r²SCAN+rVV10 gives NaOH·H2O [Pbca] a mean Bader basin volume (Na) of 8.5 Å³, a mean Bader basin volume (O) of 18.5 Å³ and a mean Bader basin volume (H) of 1.9 Å³.
DFT-r2SCAN gives B2 Co1 Ru1 Y1 [I-4m2] a mean Bader basin volume (Y) of 14.6 Å³, a mean Bader basin volume (Co) of 12.1 Å³, a mean Bader basin volume (Ru) of 16.5 Å³ and a mean Bader basin volume (B) of 11.3 Å³.
r²SCAN+rVV10 gives Br6 Nd1 Rb1 Sn1 [P312] a mean Bader basin volume (Rb) of 29.7 Å³, a mean Bader basin volume (Nd) of 19.7 Å³, a mean Bader basin volume (Sn) of 23.4 Å³ and a mean Bader basin volume (Br) of 44.1 Å³.
DFT-r2SCAN predicts that Ge1 K2 O21 S6 [P-3] has a mean Bader basin volume (K) of 20.5 Å³, a mean Bader basin volume (Ge) of 5.9 Å³, a mean Bader basin volume (S) of 3.9 Å³ and a mean Bader basin volume (O) of 16.8 Å³.
DFT-r2SCAN predicts that La6Co2In [Immm] has a mean Bader basin volume (La) of 29.3 Å³, a mean Bader basin volume (Co) of 23.5 Å³ and a mean Bader basin volume (In) of 39.7 Å³.
r²SCAN+rVV10 gives C22H18Ag4N4O8 [P-1] a mean Bader basin volume (Ag) of 19.3 Å³, a mean Bader basin volume (C) of 8.5 Å³, a mean Bader basin volume (O) of 14.8 Å³, a mean Bader basin volume (N) of 12.2 Å³ and a mean Bader basin volume (H) of 5.8 Å³.
r²SCAN+U gives O8 Pu1 Rb3 V2 [P-3m1] a mean Bader basin volume (Rb) of 25.8 Å³, a mean Bader basin volume (Pu) of 18.2 Å³, a mean Bader basin volume (V) of 7.6 Å³ and a mean Bader basin volume (O) of 17.8 Å³.
DFT-r2SCAN gives Sc1 Sn6 Ta6 [P6/mmm] a mean Bader basin volume (Sc) of 13.1 Å³, a mean Bader basin volume (Ta) of 17.8 Å³ and a mean Bader basin volume (Sn) of 25.3 Å³.
DFT-r2SCAN gives Au5 Cu1 Sc6 [Cmmm] a mean Bader basin volume (Sc) of 11.1 Å³, a mean Bader basin volume (Cu) of 20.7 Å³ and a mean Bader basin volume (Au) of 28.2 Å³.
DFT-r2SCAN gives Cu1 F6 In1 [R-3] a mean Bader basin volume (Cu) of 6.9 Å³, a mean Bader basin volume (In) of 11.1 Å³ and a mean Bader basin volume (F) of 13.6 Å³.
DFT-r2SCAN gives Ba2Zn2P2O [C2/m] a mean Bader basin volume (Ba) of 25.5 Å³, a mean Bader basin volume (Zn) of 13.3 Å³, a mean Bader basin volume (P) of 29.4 Å³ and a mean Bader basin volume (O) of 14.3 Å³.
DFT-r2SCAN gives Bi2 Mo3 O12 [C2/c] a mean Bader basin volume (Bi) of 16.9 Å³, a mean Bader basin volume (Mo) of 9.9 Å³ and a mean Bader basin volume (O) of 14.9 Å³.
DFT-r2SCAN predicts that CaScGa2 [P4/mmm] has a mean Bader basin volume (Ca) of 14.6 Å³, a mean Bader basin volume (Sc) of 12.5 Å³ and a mean Bader basin volume (Ga) of 29.0 Å³.
r²SCAN+rVV10 predicts that Ni1 Se7 Ta2 [C2/m] has a mean Bader basin volume (Ni) of 10.9 Å³, a mean Bader basin volume (Ta) of 12.8 Å³ and a mean Bader basin volume (Se) of 25.6 Å³.
DFT-r2SCAN predicts that Au8 Ca1 Zn4 [I4/mmm] has a mean Bader basin volume (Ca) of 13.2 Å³, a mean Bader basin volume (Au) of 20.9 Å³ and a mean Bader basin volume (Zn) of 11.6 Å³.
DFT-r2SCAN gives Mn2 Rh1 [Cmcm] a mean Bader basin volume (Mn) of 11.9 Å³ and a mean Bader basin volume (Rh) of 18.1 Å³.
DFT-r2SCAN predicts that AgGe13Si17P [Pm] has a mean Bader basin volume (Ag) of 22.1 Å³, a mean Bader basin volume (Ge) of 22.8 Å³, a mean Bader basin volume (Si) of 19.8 Å³ and a mean Bader basin volume (P) of 23.5 Å³.
DFT-r2SCAN gives hcp La [P63/mmc] a mean Bader basin volume (La) of 39.1 Å³.
DFT-r2SCAN gives Ho1 O2 Te1 Y1 [P21/m] a mean Bader basin volume (Ho) of 14.8 Å³, a mean Bader basin volume (Y) of 13.9 Å³, a mean Bader basin volume (O) of 13.9 Å³ and a mean Bader basin volume (Te) of 44.1 Å³.
r²SCAN+rVV10 gives Br9 Ca1 Cs3 Sn2 [P-3m1] a mean Bader basin volume (Cs) of 43.3 Å³, a mean Bader basin volume (Ca) of 13.2 Å³, a mean Bader basin volume (Sn) of 21.8 Å³ and a mean Bader basin volume (Br) of 42.2 Å³.
DFT-r2SCAN predicts that As2 Ba2 Mn2 O1 [C2/m] has a mean Bader basin volume (Ba) of 26.4 Å³, a mean Bader basin volume (Mn) of 13.9 Å³, a mean Bader basin volume (As) of 33.0 Å³ and a mean Bader basin volume (O) of 15.1 Å³.
r²SCAN+rVV10 gives Br6 Li1 Ru1 Tl1 [P312] a mean Bader basin volume (Li) of 3.6 Å³, a mean Bader basin volume (Tl) of 30.5 Å³, a mean Bader basin volume (Ru) of 14.2 Å³ and a mean Bader basin volume (Br) of 35.6 Å³.
DFT-r2SCAN gives Ga1 Mg6 Zn2 [Immm] a mean Bader basin volume (Mg) of 9.1 Å³, a mean Bader basin volume (Zn) of 38.2 Å³ and a mean Bader basin volume (Ga) of 47.5 Å³.
DFT-r2SCAN gives Pa8 S17 Ti1 [C2/m] a mean Bader basin volume (Pa) of 19.3 Å³, a mean Bader basin volume (Ti) of 9.5 Å³ and a mean Bader basin volume (S) of 24.7 Å³.